{"compound": "trigonal Mg3SeTe2", "space_group": "P3m1, No. 156", "method": "LDA", "harmonic average of the effective mass of holes over crystal directions [m_0]": 0.432, "arithmetic mean of the Voigt and Reuss shear moduli [GPa]": 13.11, "Young's modulus E in the Hill approximation [GPa]": 35.62, "elastic constant C11 [GPa]": 63.43, "elastic constant C12 [GPa]": 32.67}
{"compound": "monoclinic AlIn2P5Sb2", "space_group": "Cm, No. 8", "method": "PET-OMat-S (machine-learned potential)", "remark": "doubtful; without LO-TO splitting", "highest optical phonon frequency at Γ [cm-1]": 365}
{"compound": "cubic Dy3Ni4Sb4Y", "space_group": "P-43m, No. 215", "system": "12 GPa", "method": "r2SCAN", "volume [Å³ per atom]": 19.1}
{"compound": "cubic CuSe", "space_group": "Fm-3m, No. 225", "method": "PBEsol", "elastic constant C44 [GPa]": 22.13, "Poisson's ratio (Hill)": 0.347, "longitudinal sound velocity vl (polycrystalline) [km s⁻¹]": 4.579, "polycrystalline shear wave velocity [km s⁻¹]": 2.218, "elastic-constant Debye temperature TD [K]": 293.8}